compound  space group  system  theory  remark  computed band gap Eg [eV]  observed
InTe (indium monotelluride)  -  freestanding sheet, under an in-plane biaxial strain of +2%  PBE  -  1.03  -
MnFeGe  P63/mmc  -  PBEsol  -  0.00  -
GeMnSb2Se4Te  Cm  -  PBE  -  0.00  -
Cu2GaInO4  P-3m1  +2.4% (10-10) biaxial strain, out-of-plane dimension fixed  PBEsol  doubtful: the gap is so narrow that the bands may be crossed or inverted  0.07  -
HfMoN4Zr2  Pmm2  -  HSE06  -  0.00  -
CoAl (cobalt aluminide)  Pm-3m  using the IrAl cell parameters  PBE  -  0.00  unstrained CoAl (Pm-3m): band gap 0 eV (metallic, no gap)
SnSiGe2  R3m  -3% biaxial strain in the (0001) plane, other dimensions held  r²SCAN  -  0.00  -
Cd2SSe2Zn  Cm  under biaxial strain of +2% in the (100) plane  PBEsol  -  0.62  -
C4Ge2Si5Sn  P3m1  +3% (10-10) biaxial strain, out-of-plane dimension fixed  PBE  -  0.00  -
BN4ScY2  Cm  -  HSEsol  -  2.63  -
NaBiF4 (sodium bismuth fluoride)  R-3m  -  HSE06@PBE  -  6.05  -
BaIPPb  Pmm2  P = 0.5 GPa  HSE06  -  0.47  -
anatase-type zirconium dioxide  I41/amd  -  PBEsol  -  3.89  ZrO2 (phase not stated): band gap 5.8 eV (gate oxide)
BaSrTi2O6 (BST50)  P4mm  -  PBE0  -  4.06  Ba0.5Sr0.5TiO3 (alloy, Pm-3m): optical gap 3.96 eV (film)
Al2BaHfO6  R32  -  PBEsol  -  3.03  -
C2SiTi  P3m1  +1.5% (0001) biaxial strain, out-of-plane dimension fixed  HSE06  -  1.79  -